According to HSE06 hybrid DFT, Ba at the W position (BaW) in tungstenite (WS$_{2}$) (space group #194) has a nearest-neighbor Ba-S distance (charge state 0) of 2.64 angstrom, a distance of the Ba atom from the lattice site, charge 0 of 0.76 angstrom, a nearest-neighbor Ba-S distance (charge state -1) of 2.66 angstrom and a distance of the Ba atom from the lattice site, charge -1 of 0.59 angstrom. According to HSE06 hybrid DFT, Ba at the Mo position (BaMo) in molybdenite (MoS$_{2}$) (space group #194) (remark: this charge state isn't settled) has a nearest-neighbor Ba-S distance (charge state -4) of 2.74 angstrom and a distance of the Ba atom from the lattice site, charge -4 of 0.12 angstrom.